First-principles data

Formula & System & Theory & Remark & Result \\
\hline
amorphous In-Ga-Zn oxide (In:Ga:Zn = 2:1:2) & O atom (neighbours Ga at 1.90 Å (which has 4 O), Zn at 2.02 Å (4 O), In at 2.13 Å (5 O), In at 2.32 Å (5 O); 1.67 Å from the defect) at an O vacancy (charge +2; the missing O was bonded to 2 In, 1 Ga and 1 Zn; nearest metals Ga at 1.6 Å, Zn at 2.1 Å, In at 2.6 Å, In at 2.8 Å and Zn at 3.4 Å) & DFT (r2SCAN) & not checked against measurements; a learned potential made the glass; without the cell's charged background, about 0.2 eV higher per unit of positive charge; with the core hole its sign may differ & initial-state chemical shift of the O 1s binding energy from its mean in the defect-free film 0.53 eV; defect-induced initial-state shift in the O 1s binding energy of the same atom 0.89 eV \\
amorphous indium gallium zinc oxide with an atomic ratio of In:Ga:Zn = 4:1:1 & O atom (bonded to 3 In and 1 Zn; 2.67 Å from the defect) at an O vacancy (charge +2; the missing O was bonded to 4 In; nearest metals In at 2.2 Å, In at 2.5 Å, In at 2.5 Å, In at 2.6 Å and In at 3.1 Å) & DFT (r2SCAN) & not checked against measurements; a learned potential made the glass; without the cell's charged background, about 0.2 eV higher per unit of positive charge; with the core hole its sign may differ & initial-state chemical shift of the O 1s binding energy from its mean in the defect-free film 0.28 eV; defect-induced initial-state shift in the O 1s binding energy of the same atom 0.38 eV \\
amorphous indium gallium zinc oxide with an atomic ratio of In:Ga:Zn = 1:1:2 & O atom (bonded to 1 Ga and 2 Zn; 3.21 Å from the defect) at interstitial H (charge -1; as H on metal; nearest metals Ga at 1.6 Å, In at 2.2 Å, Zn at 2.6 Å, Zn at 2.7 Å and Ga at 3.6 Å) & DFT (r2SCAN) & not checked against measurements; a learned potential made the glass; usually not the lowest form at this charge; includes a lasting rearrangement of the glass; without the cell's charged background, about 0.2 eV higher per unit of positive charge; with the core hole its sign may differ & initial-state chemical shift of the O 1s binding energy from its mean in the defect-free film -0.33 eV; defect-induced initial-state shift in the O 1s binding energy of the same atom -0.18 eV \\
amorphous In-Ga-Zn oxide (In:Ga:Zn = 1:1:4) & O atom (bonded to 1 In and 2 Zn; 3.53 Å from the defect) at an O vacancy (charge +2; the missing O was bonded to 1 In and 2 Zn; nearest metals Zn at 1.9 Å, Zn at 2.2 Å, Zn at 2.6 Å, In at 3.0 Å and In at 3.4 Å) & DFT (r2SCAN) & not checked against measurements; a learned potential made the glass; without the cell's charged background, about 0.2 eV higher per unit of positive charge; with the core hole its sign may differ & initial-state chemical shift of the O 1s binding energy from its mean in the defect-free film -0.41 eV; defect-induced initial-state shift in the O 1s binding energy of the same atom -0.16 eV \\
amorphous In-Ga-Zn oxide (In:Ga:Zn = 3:1:1) & O atom (bonded to 3 In; to 3 In and 1 Ga without the defect; 2.68 Å from the defect) at an O vacancy (charge +2; the missing O was bonded to 4 In; nearest metals In at 2.2 Å, In at 2.6 Å, In at 2.7 Å, In at 3.1 Å and In at 3.6 Å) & DFT (r2SCAN) & not checked against measurements; a learned potential made the glass; without the cell's charged background, about 0.2 eV higher per unit of positive charge; with the core hole its sign may differ & initial-state chemical shift of the O 1s binding energy from its mean in the defect-free film 0.19 eV; defect-induced initial-state shift in the O 1s binding energy of the same atom 0.04 eV \\
am-InGaZnO4 & O atom (neighbours Ga at 1.87 Å (which has 5 O), In at 1.99 Å (5 O), In at 2.17 Å (6 O); 2.56 Å from the defect) at an O vacancy (charge +2; the missing O was bonded to 2 In and 2 Ga; nearest metals In at 2.2 Å, Ga at 2.3 Å, Ga at 2.4 Å, In at 2.7 Å and Ga at 3.3 Å) & DFT (r2SCAN) & not checked against measurements; a learned potential made the glass; without the cell's charged background, about 0.2 eV higher per unit of positive charge; with the core hole its sign may differ & initial-state chemical shift of the O 1s binding energy from its mean in the defect-free film -0.28 eV; defect-induced initial-state shift in the O 1s binding energy of the same atom 0.51 eV \\
amorphous In-Ga oxide (In:Ga = 1:2) & O atom (bonded to 3 In and 1 Ga; 3.24 Å from the defect) at an O vacancy holding one H (charge +1; as H on metal; the missing O was bonded to 1 In and 2 Ga; nearest metals Ga at 1.7 Å, In at 2.2 Å, Ga at 2.4 Å, In at 3.2 Å and Ga at 3.6 Å) & DFT (r2SCAN) & not checked against measurements; a learned potential made the glass; without the cell's charged background, about 0.2 eV higher per unit of positive charge; with the core hole its sign may differ & initial-state chemical shift of the O 1s binding energy from its mean in the defect-free film 0.88 eV; defect-induced initial-state shift in the O 1s binding energy of the same atom 0.14 eV \\
amorphous In-Ga-Zn oxide (In:Ga:Zn = 3:2:1) & O atom (neighbours Ga at 1.85 Å (which has 4 O), In at 2.15 Å (5 O), In at 2.28 Å (6 O)), defect-free, quenched sample 6 & DFT (r2SCAN) & not checked against measurements; a learned potential made the glass & initial-state chemical shift of the O 1s binding energy from its mean in the defect-free film 0.09 eV \\
amorphous Ga-Zn oxide (Ga:Zn = 2:1) & O atom (bonded to 2 Ga and 2 Zn; 3.49 Å from the defect) at an O vacancy holding two H (charge +2; as one H on metal and a hydroxyl; the missing O was bonded to 2 Ga and 2 Zn; nearest metals Ga at 1.7 Å, Ga at 2.3 Å, Zn at 2.4 Å, Zn at 2.5 Å and Ga at 3.5 Å) & DFT (r2SCAN) & not checked against measurements; a learned potential made the glass; without the cell's charged background, about 0.2 eV higher per unit of positive charge; with the core hole its sign may differ & initial-state chemical shift of the O 1s binding energy from its mean in the defect-free film 0.12 eV; defect-induced initial-state shift in the O 1s binding energy of the same atom 0.21 eV \\
amorphous In-Ga-Zn oxide (In:Ga:Zn = 1:4:1) & O atom (bonded to 2 Ga and 2 Zn; 3.05 Å from the defect) at interstitial H (charge -1; as a hydroxyl; nearest metals Ga at 2.4 Å, Ga at 2.6 Å, Zn at 2.7 Å, Ga at 2.8 Å and In at 3.0 Å) & DFT (r2SCAN) & not checked against measurements; a learned potential made the glass; it may ionize in a larger cell; metals trap two of the electrons, and in HSE06 such forms are almost never as stable as charge +1; without the cell's charged background, about 0.2 eV higher per unit of positive charge; with the core hole its sign may differ & initial-state chemical shift of the O 1s binding energy from its mean in the defect-free film -0.19 eV; defect-induced initial-state shift in the O 1s binding energy of the same atom 0.05 eV \\
amorphous In-Ga oxide (In:Ga = 1:5) & O atom (bonded to 2 In and 1 Ga; 3.04 Å from the defect) at an O vacancy (charge 0; the missing O was bonded to 1 In and 2 Ga; nearest metals Ga at 1.5 Å, In at 1.8 Å, Ga at 2.3 Å, Ga at 3.2 Å and Ga at 3.4 Å) & DFT (r2SCAN) & not checked against measurements; a learned potential made the glass; with the core hole its sign may differ & initial-state chemical shift of the O 1s binding energy from its mean in the defect-free film -0.24 eV; defect-induced initial-state shift in the O 1s binding energy of the same atom -0.20 eV \\
am-Ga2O3 & O atom (bonded to 3 Ga; 3.43 Å from the defect) at an O vacancy (charge +2; the missing O was bonded to 3 Ga; nearest metals Ga at 1.9 Å, Ga at 1.9 Å, Ga at 2.0 Å, Ga at 3.1 Å and Ga at 3.2 Å) & DFT (r2SCAN) & not checked against measurements; a learned potential made the glass; without the cell's charged background, about 0.2 eV higher per unit of positive charge; with the core hole its sign may differ & initial-state chemical shift of the O 1s binding energy from its mean in the defect-free film 0.54 eV; defect-induced initial-state shift in the O 1s binding energy of the same atom 0.10 eV \\
amorphous Ga-Zn oxide (Ga:Zn = 1:2) & O atom (bonded to 1 Ga and 2 Zn; 3.43 Å from the defect) at interstitial H (charge -1; as a hydroxyl; nearest metals Ga at 2.4 Å, Zn at 2.4 Å, Zn at 2.5 Å, Zn at 2.6 Å and Zn at 2.7 Å) & DFT (r2SCAN) & not checked against measurements; a learned potential made the glass; metals trap two of the electrons, and in HSE06 such forms are almost never as stable as charge +1; without the cell's charged background, about 0.2 eV higher per unit of positive charge; with the core hole its sign may differ & initial-state chemical shift of the O 1s binding energy from its mean in the defect-free film -0.46 eV; defect-induced initial-state shift in the O 1s binding energy of the same atom 0.16 eV \\
amorphous indium gallium zinc oxide with an atomic ratio of In:Ga:Zn = 2:3:1 & O atom (bonded to 2 In and 1 Ga; 3.16 Å from the defect) at an O vacancy (charge 0; the missing O was bonded to 1 In, 2 Ga and 1 Zn; nearest metals In at 1.6 Å, Ga at 1.7 Å, Ga at 2.3 Å, Zn at 2.8 Å and Ga at 3.4 Å) & DFT (r2SCAN) & not checked against measurements; a learned potential made the glass; with the core hole its sign may differ & initial-state chemical shift of the O 1s binding energy from its mean in the defect-free film -0.22 eV; defect-induced initial-state shift in the O 1s binding energy of the same atom -0.19 eV \\
amorphous In-Ga-Zn oxide (In:Ga:Zn = 3:1:2) & O atom (bonded to 1 In, 1 Ga and 2 Zn; 2.90 Å from the defect) at an O vacancy holding two H (charge 0; as two H on metals; the missing O was bonded to 1 In and 2 Zn; nearest metals Zn at 2.0 Å, In at 2.0 Å, Zn at 2.3 Å, In at 3.2 Å and Ga at 3.5 Å) & DFT (r2SCAN) & not checked against measurements; a learned potential made the glass; with the core hole its sign may differ & initial-state chemical shift of the O 1s binding energy from its mean in the defect-free film 0.57 eV; defect-induced initial-state shift in the O 1s binding energy of the same atom 0.18 eV \\
amorphous indium gallium zinc oxide with an atomic ratio of In:Ga:Zn = 2:1:3 & O atom (bonded to 2 Ga and 1 Zn; 3.94 Å from the defect) at an O vacancy holding one H (charge -1; as H on metal; the missing O was bonded to 2 In and 2 Zn; nearest metals Zn at 1.5 Å, In at 1.7 Å, Zn at 2.1 Å, In at 2.5 Å and In at 3.5 Å) & DFT (r2SCAN) & not checked against measurements; a learned potential made the glass; it may ionize in a larger cell; metals trap two of the electrons, and in HSE06 such forms are almost never as stable as charge +1; without the cell's charged background, about 0.2 eV higher per unit of positive charge; with the core hole its sign may differ & initial-state chemical shift of the O 1s binding energy from its mean in the defect-free film 0.28 eV; defect-induced initial-state shift in the O 1s binding energy of the same atom 0.01 eV \\